[HSE06] InGaZnO4 (space group P2/m), Sn on In's site next to a vacancy of In, Ga and Zn ordered in rows, charge -1, spin 1/2, on the In site with 6 O at a mean 2.19 Å and the In site with 6 O at a mean 2.19 Å, about C1 symmetry, nucleus: Zn with 5 O at 1.97 to 2.20 Å, 2.02 Å from the atom with the most spin: quadrupole coupling constant of ⁶⁷Zn = -7.90 MHz, ηQ = 0.49, N↑ − N↓ in the atom's Voronoi cell = 0.006 electrons, site-projected net spin of s character (PAW sphere) = -0.004 electrons, PAW-sphere p spin population of the atom = -0.004 electrons, d-orbital spin population in the atom's PAW sphere = 0.014 electrons
[DD-PBE0 on HSE06 geometries] wurtzite zinc oxide, oxygen-site carbon (C_O), charge -1, spin 1/2, about C1 symmetry, nucleus: Zn with 1 C at 1.95 Å and 3 O at 1.98 to 2.04 Å, 1.95 Å from the atom with the most spin: quadrupole coupling constant of ⁶⁷Zn = -21.6 MHz, N↑ − N↓ in the atom's Voronoi cell = 0.044 electrons